Formula & Space group & System & Theory & Remark & Result \\
\hline
V2CrMn & P4/mmm & Mo substituting for Mn, 1 in 8 & v2-sregTM & - & electronic DOS in a window of about ±0.4 eV centered on the Fermi energy 0.688 states/eV per atom \\
Cu3Sn & P63/mmc & Mn substituting for Cu, 5.56% Mn & r²SCAN & - & electronic DOS in a window of about ±0.4 eV centered on the Fermi energy 0.281 states/eV per atom; electron spin polarization in an energy window around E$_F$ -3.96 %; total magnetic moment per cell 3.929 Bohr magnetons; max. atomic spin moment m$_s$ 3.914 Bohr magnetons \\
Ag$_6$Ni$_2$RhAu$_3$ & Cmmm & - & HISS & - & electronic DOS in a window of about ±0.4 eV centered on the Fermi energy 0.329 states/eV per atom; mixing energy relative to Ag$_2$NiAu and Ag$_2$RhAu in the P4/mmm structure 38.73 meV per atom \\
Fe$_5$Co$_4$Ni & P4/m & neutral Ni$_\text{Co}$ defect, 30-atom cell & GGA-PBEsol & - & electronic DOS in a window of about ±0.4 eV centered on the Fermi energy 1.008 states/eV per atom; electron spin polarization in an energy window around E$_F$ -68.29 %; total magnetic moment per cell 62.41 Bohr magnetons; max. atomic spin moment m$_s$ 2.694 Bohr magnetons \\
MoReSn$_2$S$_8$ & P-6m2 & W$_\text{Mo}$ defect, 1 in 4 & optB88-vdW & doubtful: the cells may differ in a second way, such as a distortion that only some of them made, so their differences needn't come from the stated change & electronic DOS in a window of about ±0.4 eV centered on the Fermi energy 0.218 states/eV per atom \\
Mg3NbFe8 & Cm & Cu substituting for Fe (site 3 of 4), 1 in 24 & r²SCAN & - & electronic DOS in a window of about ±0.4 eV centered on the Fermi energy 0.677 states/eV per atom; electron spin polarization in an energy window around E$_F$ -35.20 %; total magnetic moment per cell 50.79 Bohr magnetons; max. atomic spin moment m$_s$ 2.712 Bohr magnetons \\
Zr$_2$ZnGa$_3$ & R-3m & Y$_\text{Zr}$ defect, 1 in 8 & HSE & - & electronic DOS in a window of about ±0.4 eV centered on the Fermi energy 0.378 states/eV per atom \\
CaMg6Y & P4/mmm & - & HSE & - & electronic DOS in a window of about ±0.4 eV centered on the Fermi energy 0.561 states/eV per atom \\
Co$_7$Pt & Fm-3m & - & r2SCAN+rVV10 & - & electronic DOS in a window of about ±0.4 eV centered on the Fermi energy 0.851 states/eV per atom; electron spin polarization in an energy window around E$_F$ -71.07 %; max. atomic spin moment m$_s$ 1.988 Bohr magnetons \\
W2CoNi4Cu & P4/mmm & - & r²SCAN & - & electronic DOS in a window of about ±0.4 eV centered on the Fermi energy 1.527 states/eV per atom \\
SrAu$_4$As$_2$ & P4$_2$/mnm & neutral Va$_\text{As}$ defect, 28-atom cell & GGA-PBEsol & - & electronic DOS in a window of about ±0.4 eV centered on the Fermi energy 0.342 states/eV per atom \\
Fe$_2$B & I4/mcm & Ti$_\text{Fe}$ defect, 1 in 16 & r²SCAN & doubtful & electronic DOS in a window of about ±0.4 eV centered on the Fermi energy 0.494 states/eV per atom; electron spin polarization in an energy window around E$_F$ -36.38 %; total magnetic moment per cell 32.43 Bohr magnetons; max. atomic spin moment m$_s$ 2.574 Bohr magnetons \\